{"formula": "S-doped InN (P63mc, 2.78% of N sites substituted, 8.9×10²⁰ cm⁻³)", "case": "periodically repeated neutral dopants, lattice constants fixed at the undoped r2SCAN values, no SOC", "xc": "LAK on r²SCAN geometries", "remark": "the same calculation in HSE06 missed its lab check", "ΔE_BM (pristine host, rigid-band model, equal electron density) [eV]": 1.673, "electron optical mass (pristine host, rigid-band model, same carrier concentration) [m₀]": 0.413, "bare plasma energy for the same number of electrons in the rigid bands of the undoped host [eV]": 1.72}
{"formula": "bulk ZnSe (F-43m) in which 1.56% of the zinc sites are occupied by lithium (impurity density 3.4×10²⁰ cm⁻³)", "case": "periodically repeated neutral dopants, lattice constants fixed at the undoped r2SCAN values, no SOC", "xc": "LAK on r²SCAN geometries", "remark": "the same calculation in HSE06 missed its lab check", "Burstein–Moss shift of the undoped host at the same hole concentration in the rigid-band approximation [eV]": 0.178, "m_opt (pristine host, rigid-band model, equal hole density) [m₀]": 0.702, "unscreened free-carrier plasma energy from rigid emptying of the undoped host's valence bands to the same hole concentration [eV]": 0.821}
{"formula": "GaSb (F-43m) with Ge on 6.25% of the Sb sites (1.1×10²¹ cm⁻³)", "case": "periodic array of neutral dopants, at the undoped r2SCAN+rVV10 lattice, no spin-orbit coupling", "xc": "TASK on r²SCAN geometries", "remark": "the same calculation in HSE06 missed its lab check", "Burstein–Moss shift of the undoped host at the same hole concentration in the rigid-band approximation [eV]": 0.732, "m_opt (pristine host, rigid-band model, equal hole density) [m₀]": 0.334, "unscreened free-carrier plasma energy from rigid emptying of the undoped host's valence bands to the same hole concentration [eV]": 2.13}
{"formula": "Sn-doped GaSb (F-43m, 6.25% of Ga sites substituted, 1.1×10²¹ cm⁻³)", "case": "periodic dopant array, charge state q = 0, cell fixed to the undoped r2SCAN+rVV10 lattice, no SOC", "xc": "r2SCAN", "remark": "the same calculation in HSE06 missed its lab check; the sampled k-points may miss some valleys", "optical bandgap increase of the undoped host with as many excess electrons in a homogeneous neutralizing background [eV]": 0.699, "optical effective mass m*_opt of the dopant-free host with as many extra electrons and a uniform neutralizing background [m₀]": 0.204, "unscreened free-carrier plasma energy of the undoped crystal with as many electrons and a uniform neutralising background [eV]": 2.73}
{"formula": "Zr-doped GaN (P63mc, 1.39% of Ga sites substituted, 6.1×10²⁰ cm⁻³)", "case": "periodically repeated neutral dopants, lattice constants fixed at the undoped r2SCAN values, no SOC", "xc": "r2SCAN", "remark": "the same calculation in HSE06 missed its lab check", "ΔE_BM (pristine host, rigid-band model, equal electron density) [eV]": 1.088, "electron optical mass (pristine host, rigid-band model, same carrier concentration) [m₀]": 0.370, "bare plasma energy for the same number of electrons in the rigid bands of the undoped host [eV]": 1.51}
{"formula": "bulk ZnTe (F-43m) in which 3.12% of the tellurium sites are occupied by bromine (impurity density 5.6×10²⁰ cm⁻³)", "case": "periodic dopant array, charge state q = 0, cell fixed to the undoped r2SCAN+rVV10 lattice, no SOC", "xc": "HSE06 on r²SCAN geometries", "remark": "this method missed its lab check; the sampled k-points may miss some valleys", "optical bandgap increase of the undoped host with as many excess electrons in a homogeneous neutralizing background [eV]": 0.664, "optical effective mass m*_opt of the dopant-free host with as many extra electrons and a uniform neutralizing background [m₀]": 0.244, "unscreened free-carrier plasma energy of the undoped crystal with as many electrons and a uniform neutralising background [eV]": 1.77}
{"formula": "Br-doped ZnSe (F-43m, 6.25% of Se sites substituted, 1.4×10²¹ cm⁻³)", "case": "periodically repeated neutral dopants, lattice constants fixed at the undoped r2SCAN values, no SOC", "xc": "HSE06 on r²SCAN geometries", "remark": "this method missed its lab check", "ΔE_BM (pristine host, rigid-band model, equal electron density) [eV]": 1.554, "electron optical mass (pristine host, rigid-band model, same carrier concentration) [m₀]": 0.396, "bare plasma energy for the same number of electrons in the rigid bands of the undoped host [eV]": 2.19}
{"formula": "La-doped ZnO (P63mc, 1.39% of Zn sites substituted, 5.9×10²⁰ cm⁻³)", "case": "periodically repeated neutral dopants, lattice constants fixed at the undoped r2SCAN values, no SOC", "xc": "r2SCAN", "remark": "the same calculation in HSE06 missed its lab check", "ΔE_BM (pristine host, rigid-band model, equal electron density) [eV]": 0.956, "electron optical mass (pristine host, rigid-band model, same carrier concentration) [m₀]": 0.395, "bare plasma energy for the same number of electrons in the rigid bands of the undoped host [eV]": 1.43}
{"formula": "CdTe (F-43m) with As on 6.25% of the Te sites (9.0×10²⁰ cm⁻³)", "case": "periodic array of neutral dopants, at the undoped r2SCAN+rVV10 lattice, no spin-orbit coupling", "xc": "HSE06 on r²SCAN geometries", "remark": "this method missed its lab check", "Burstein–Moss shift of the undoped host at the same hole concentration in the rigid-band approximation [eV]": 0.392, "m_opt (pristine host, rigid-band model, equal hole density) [m₀]": 0.616, "unscreened free-carrier plasma energy from rigid emptying of the undoped host's valence bands to the same hole concentration [eV]": 1.42}
{"formula": "rutile GeO2 (P42/mnm) with H on 2.08% of the O sites (1.5×10²¹ cm⁻³)", "case": "periodic array of neutral dopants, at the undoped r2SCAN lattice, no spin-orbit coupling", "xc": "HSE06 on r²SCAN geometries", "remark": "this method missed its lab check", "ΔE_BM (pristine host, rigid-band model, equal electron density) [eV]": 1.543, "electron optical mass (pristine host, rigid-band model, same carrier concentration) [m₀]": 0.471, "bare plasma energy for the same number of electrons in the rigid bands of the undoped host [eV]": 2.09}
{"formula": "bulk GaAs (F-43m) in which 3.12% of the arsenic sites are occupied by tin (impurity density 6.9×10²⁰ cm⁻³)", "case": "periodically repeated neutral dopants, lattice constants fixed at the undoped r2SCAN values, no SOC", "xc": "TASK on r²SCAN geometries", "remark": "the same calculation in HSE06 missed its lab check", "Burstein–Moss shift of the undoped host at the same hole concentration in the rigid-band approximation [eV]": 0.421, "m_opt (pristine host, rigid-band model, equal hole density) [m₀]": 0.400, "unscreened free-carrier plasma energy from rigid emptying of the undoped host's valence bands to the same hole concentration [eV]": 1.54}
{"formula": "bulk CdTe (F-43m) in which 3.12% of the tellurium sites are occupied by antimony (impurity density 4.5×10²⁰ cm⁻³)", "case": "periodic dopant array, charge state q = 0, cell fixed to the undoped r2SCAN+rVV10 lattice, no SOC", "xc": "TASK on r²SCAN geometries", "remark": "the same calculation in HSE06 missed its lab check", "Burstein–Moss shift of the undoped host at the same hole concentration in the rigid-band approximation [eV]": 0.241, "m_opt (pristine host, rigid-band model, equal hole density) [m₀]": 0.619, "unscreened free-carrier plasma energy from rigid emptying of the undoped host's valence bands to the same hole concentration [eV]": 1.00}
{"formula": "Br-doped γ-InSe (space group R3m), 2% Br on the Se sublattice, 3.4×10²⁰ cm⁻³", "case": "bulk layered crystal, ordered array of neutral dopants, site bonded to 3 In in the upper half of its layer (along z), undoped r2SCAN+rVV10 lattice, site symmetry 3m, no SOC", "xc": "TASK on r²SCAN+rVV10 geometries", "remark": "the same calculation in HSE06 missed its lab check; another form is close in energy, and other methods may prefer it", "ΔE_BM (pristine host, rigid-band model, equal electron density) [eV]": 0.752, "electron optical mass (pristine host, rigid-band model, same carrier concentration) [m₀]": 0.362, "bare plasma energy for the same number of electrons in the rigid bands of the undoped host [eV]": 1.14}